* N GB diffusion in fcc Rh (along the Σ3(111)[1-10] STGB): GGA-PBEsol (remark: the same calculation in r2SCAN missed its lab check) interstitial N migration energy along [1-10] 1.24 eV, interstitial N migration energy along [11-2] 1.24 eV
* diffusive transport of nitrogen along the Σ5[001](310) symmetric tilt GB in molybdenum (bcc): GGA-PBEsol (remark: the same calculation in r2SCAN missed its lab check) interstitial N migration energy along [001] 1.18 eV, interstitial N migration energy along [1-30] 1.23 eV
* N diffusion along the coincidence interface of Rh(111) with Ti-terminated TiN(111), matched at 16:13 surface cells, rotated by 13.9°, TiN strained by -0.4% and -0.4%: r2SCAN meta-GGA (remark: this method missed its lab check; an idealized interface) interstitial N migration energy along [-101] 2.10 eV, interstitial N migration energy along [1-21] 2.10 eV